[r2SCAN+rVV10] a shorted capacitor of wurtzite Al0.67Sc0.33N (0001) between Ti-ended TiN(111) electrodes, 8 cation planes thick, ordered alloy with zigzag chains of the rarer cation, rock-salt TiN strained to fit the film, single domain, with Si in place of all the outermost cations at its top interface, polarized away from the top interface, at the interface that the polarization points away from (remark: not checked against measurements; the electrode is strained by up to 5.6%; an interface reacted): surface density of contacts between the film's N and the electrode's Ti = 32.6 per nm², min. contact length (film N to electrode Ti) = 1.99 Å, average N(film)–Ti(electrode) contact distance = 2.12 Å, surface density of contacts between the film's Si and the electrode's Ti = 21.7 per nm², min. contact length (film Si to electrode Ti) = 2.61 Å, average Si(film)–Ti(electrode) contact distance = 2.86 Å